First-principles data

Q: What does r²SCAN give for Hf2Pd3AlCl2 in I-4m2?
A: The average DOS within approximately ±0.2 eV of the Fermi level is 0.380 states/eV per atom.

Task: estimate the LDA result for CoNiTaSi in P4mm.
Answer: ΔHf -0.35 eV/atom

Q: What does PBE+D3(BJ) give for TaSe2 in P6_3/mmc (biaxially strained by -0.75% in the (0001) plane) (remark: without LO-TO splitting)?
A: The highest phonon wavenumber at q = 0 (without LO–TO splitting) is 268 cm⁻¹.

Q: What does GGA-PBE give for TiWO5 in Pmn2_1 (biaxially strained by -0.5% in the (001) plane)?
A: The calculated Eg (direct) is 1.776 eV.